{"formula": "Ge2BiSbTe5", "sg": "Cm", "case": "(010) surface, 9.3 Å film", "xc": "GGA-PBE", "surface energy [J/m2]": 0.2}
{"formula": "tetragonal Ga₂S₂Te", "sg": "I4₁md, #109", "case": "neutral gallium self-interstitial (Gaᵢ), 30-atom host supercell", "xc": "GGA-PBEsol", "largest shift of a host atom [Å]": 0.706}
{"formula": "Ba2CuO3", "sg": "Immm", "case": "(001) surface, 6.5 Å film", "xc": "r²SCAN", "remark": "doubtful: it includes the strain energy of another functional's geometry", "surface energy [J/m2]": 0.5}
{"formula": "In3AsSb2", "sg": "Imm2", "case": "(100) surface, 9.2 Å film", "xc": "GGA-PBE", "mean distance to the nearest neighbour [Å]": 2.734, "distance between the film's outermost nuclei [Å]": 7.629, "shortest distance between two atoms [Å]": 2.655}
{"formula": "ordered Cd₀.₅Zn₀.₅O", "case": "slab cut parallel to the (112̄0) plane, approximately 8 Å thick, indexed in the ordered unit cell, with Sn on the outermost Cd sites", "xc": "GGA-PBEsol", "calculated smallest direct gap [eV]": 1.462}
{"formula": "orthorhombic PdSn", "sg": "Pnma, #62", "xc": "GGA-PBE", "density of states within about 0.2 eV of the Fermi level [states/eV per atom]": 0.233}
{"formula": "trigonal PtCuAl₃", "sg": "P3m1, #156", "xc": "PET-MAD-S 1.6 (machine-learned potential)", "remark": "without LO-TO splitting", "highest zone-center phonon [cm-1]": 377}
{"formula": "triclinic Ga₄Sc₃AlO₁₂", "sg": "P1, #1", "xc": "MACE-MPA-0 (machine-learned potential)", "volume [Å³/atom]": 12}
{"formula": "rock-salt LuBi", "sg": "Fm-3m", "case": "(001) surface, 6.1 Å film", "xc": "WC", "work function [eV]": 4.0}
{"formula": "tetragonal ordered Sc₀.₅In₀.₅N(110) surface", "sg": "P4/mmm, #123", "case": "film thickness 4.6 Å", "xc": "GGA-PBEsol", "electron affinity [eV]": 3.8}
{"formula": "NbWMo2O8", "sg": "P1", "xc": "PBE+D3(BJ)", "volume [Å³/atom]": 12}
{"formula": "tetragonal CuSnO₂", "sg": "P4mm, #99", "xc": "PBE+D3(BJ)", "lattice constant a [Å]": 3.859, "lattice constant c [Å]": 4.060, "density [g/cm³]": 5.885, "mean distance to the nearest neighbour [Å]": 2.035, "mean spacing of the layers [Å]": 4.059}
{"formula": "tetragonal HfNi₂Si₂(100) surface", "sg": "I4/mmm, #139", "case": "film thickness 5.6 Å", "xc": "GGA-PBE", "density of states within about 0.2 eV of the Fermi level [states/eV per atom]": 0.744}
{"formula": "ordered Cd0.5Zn0.5S0.5Se0.5", "sg": "No. 160", "case": "boron incorporated on the zinc sublattice (next to 4 S), sublattice concentration 1/8", "xc": "r²SCAN", "mean distance from the doped site to its 4 nearest neighbours [Å]": 1.965, "change in volume per atom [%]": 2.604}
{"formula": "orthorhombic germanium(IV) selenide (GeSe₂)", "sg": "Fdd2, #43", "case": "gallium on the germanium site (GaGe) (site 1 of 2), substitution level 1/12", "xc": "GGA-PBE", "remark": "doubtful: it includes the strain energy of another functional's geometry", "substitution energy [eV]": -0.2}
{"formula": "hexagonal ordered Ta₀.₂₅Nb₀.₇₅N(112̄0) surface", "sg": "P6̄m2, #187", "case": "film thickness 7.4 Å", "xc": "GGA-PBEsol", "mean distance to the nearest neighbour [Å]": 2.089, "distance between the film's outermost nuclei [Å]": 5.880, "shortest distance between two atoms [Å]": 1.997}
{"formula": "tetragonal Na₂PdH₄", "sg": "I4/mmm, #139", "xc": "GGA-PBE", "lattice constant a [Å]": 5.332, "lattice constant c [Å]": 6.604, "density [g/cm³]": 2.767, "mean distance to the nearest neighbour [Å]": 1.899, "mean distance from Na to its 8 nearest neighbours [Å]": 2.517}
{"formula": "cubic VCo₂Al(110) surface", "sg": "Fm3̄m, #225", "case": "film thickness 4.0 Å", "xc": "WC", "magnetic moment [μB/atom]": 0.0}
{"formula": "orthorhombic AlIn₃Sb₂Bi₂", "sg": "Fmm2, #42", "case": "two-dimensional crystal, 1-layer slab", "xc": "PBE+D3(BJ)", "remark": "doubtful", "work function [eV]": 4.1}
{"formula": "L12 PtNi₃", "sg": "Pm3̄m, #221", "xc": "TPSS", "magnetic moment [μB/atom]": 0.6, "measured": "saturation moment per atom 0.38 μB (Cu3Au type (L1_2), ordered, annealed, ordered; extrapolated to 0 K)"}
{"formula": "monoclinic InGa₃AlP₄As", "sg": "Cm, #8", "xc": "GGA-PBEsol", "calculated band gap [eV]": 1.4}
{"formula": "monoclinic Cs₂KRbS₆(010) surface", "sg": "Cm, #8", "case": "film thickness 15.3 Å", "xc": "PET-MAD-S 1.6 (machine-learned potential)", "surface energy [J/m2]": 0.3}
{"formula": "orthorhombic NiZnSn₈(100) surface", "sg": "C222, #21", "case": "film thickness 9.7 Å", "xc": "GGA-PBE", "density of states within about 0.2 eV of the Fermi level [states/eV per atom]": 0.491}
{"formula": "triclinic AlIn₃Ga₂Sb₆", "sg": "P1, #1", "xc": "GGA-PBE", "calculated band gap [eV]": 0.0}